wurtzite-derived Mg2PN3 was studied in diffusion Monte Carlo on cohesion (with LDA's fixed nodes, against r2SCAN), where its DMC correction to the cohesive energy equals -0.04 eV atom⁻¹. elemental antimony (Sb) (space group I-43m, no. 217) was studied in r2SCAN+rVV10, where its crystal density equals 4.93 g/cm^3, its energy above the convex hull of competing phases equals 294 meV/atom and its E_coh per atom equals 2.50 eV atom⁻¹. In the lab, Sb (R-3m) shows a cohesive energy of 63.2 kcal/mol, or 2.74 eV per atom (enthalpy of atomization). In the lab, Sb (alpha (grey), rhombohedral, R-3m) shows a density of 6.68 g/cm³ (298 K).